First-principles data

1. Ta7Ni (space group I4/mmm), at 4.5 GPa: HSE06 D(E) averaged from about 0.2 eV below to about 0.2 eV above E_F 0.512 states/eV per atom
2. SrPtPb (space group P6_3/mmc): r2SCAN calculated density 10.16 g/cm3, average nearest-neighbor distance 2.991 angstrom, unit-cell edge length a 4.809 angstrom, lattice parameter c 7.991 angstrom, shortest distance between lead and a neighbouring atom 2.777 angstrom
3. CdSnCl6 (space group R-3): mBEEF calculated minimum direct band gap 2.587 eV
4. Sn2GeSiO8 (space group I-4): MS2 (remark: doubtful) hole effective mass m_h* harmonically averaged over directions 6.818 m0
5. LaNb2Al4 (space group I4/mmm): r2SCAN cell volume per atom 19 Å³/atom
6. Bi8Te3 (space group R-3m): r2SCAN unit-cell edge length a 4.500 angstrom, lattice parameter c 68.07 angstrom, calculated density 8.575 g/cm3, average nearest-neighbor distance 3.093 angstrom, minimum first-shell distance around Bi 3.060 angstrom, maximum first-shell Bi–neighbour separation r_max 3.280 angstrom
7. WMo4Si3 (space group I4/mcm): PET-MAD-S 1.6 (machine-learned potential) (remark: without LO-TO splitting) highest-frequency Γ mode without LO–TO splitting 446 cm-1
8. VAlO3 (space group P63/mmc), spins up-down-up-down: LDA largest single-site spin moment (m_max) 1.812 Bohr magnetons, energy with respect to the calculation started from parallel spins -0.616 meV per V atom
9. Ga3NAs2 (space group I-4m2), +1.6% biaxial strain in the (001) plane: LDA cell volume per atom 18 Å³/atom
10. RuCu2Al4 (space group Cmmm): HSE06 cell volume per atom 14 Å³/atom
11. CaCu (space group P6_3/mmc): SevenNet-l3i5 (machine-learned potential) cell volume per atom 27 Å³/atom
12. CrRh3 (space group Pm-3m), spins parallel: PBEsol unit-cell edge length a 3.739 angstrom, calculated density 11.46 g/cm3, average nearest-neighbor distance 2.644 angstrom